| crystal | case | method | remark | result |
|---|---|---|---|---|
| gas-phase reaction Li(iPr-amd) → Li + iPr-amd | iPr-amd: N,N'-diisopropylacetamidinato | CCSD(T)//PBE0-D3(BJ) | not checked against measurements | bond dissociation enthalpy at 298 K 374.8 kJ/mol |
| gas-phase bond fission of SiFCl2I yielding SiFClI + Cl | - | CCSD(T)//ωB97X-D3(BJ) | not checked against measurements | bond dissociation energy at 0 K 4.67 eV |
| Co(CH2CHCH2)(CO)3 + SiH4 → Co(SiH3)(CO)3 + CH3CHCH2 (silylation, gas phase) | - | CCSD(T)//ωB97X-D3(BJ) | not checked against measurements; a large T1 diagnostic | reaction enthalpy at 298 K 66.9 kJ/mol |
| mono-F-terminated Si(100)-(2×1) (one F bonded to each dimer atom) | etch step (*Si)2(*SiF)GeF + F2(g) → (*Si)(*SiF)GeF2 + *SiF (F2 breaking the Ge-Si back bond; Ge in place of the reacting Si atom), 1.18 nm² cell | rev-vdW-DF2//r²SCAN+rVV10 | not checked against measurements | reaction energy (from the separated reactants to the product) -6.04 eV |
| gaseous TaO(OH)3 | name: trihydroxooxotantalum | binary-encounter-Bethe (BEB) theory on Hartree-Fock orbitals with an ωB97M-V threshold | not checked against measurements; Hartree-Fock's electronic state may differ from DFT's | electron-impact ionization rate coefficient (Maxwellian electrons, kT = 2 eV) 9.4e-17 m³/s; electron-impact ionization rate coefficient (Maxwellian electrons, kT = 3 eV) 1.1e-15 m³/s; electron-impact ionization rate coefficient (Maxwellian electrons, kT = 5 eV) 8.8e-15 m³/s; electron-impact ionization rate coefficient (Maxwellian electrons, kT = 10 eV) 5.6e-14 m³/s |
| antipolar Pbca Hf0.5Zr0.5O2 (201) slab in vacuum (5 cation layers) | indexed on a 10.0 × 5.2 × 5.1 Å cell, Hf and Zr in alternate planes, bare | LDA on r²SCAN+rVV10 geometries | not checked against measurements | energy of the crystal that it was cut from relative to the bulk monoclinic (P21/c) phase 26.8 meV per cation |
| the gas-phase ion-pair formation e⁻ + Y(iPr-fmd)2 → Y(iPr-fmd)⁺ + iPr-fmd⁻ + e⁻ | iPr-fmd: N,N'-diisopropylformamidinato | B2GP-PLYP-D3(BJ)//ωB97X-D3(BJ) | not checked against measurements | thermochemical threshold energy at 0 K 7.75 eV |
| amorphous TiO2 with 4.1 OH/nm² | reaction O-H* + RuCp2 → O-Ru(C5H5)* + CpH (RuCp2 = bis(cyclopentadienyl)ruthenium), 1.46 nm² cell | optB88-vdW//r²SCAN+rVV10 | not checked against measurements; one patch of a glass that a learned potential made | reaction energy (from the separated reactants to the adsorbed products) 0.19 eV; reaction energy (from the separated reactants to the separated products) 0.71 eV; desorption energy of the gaseous product 0.53 eV |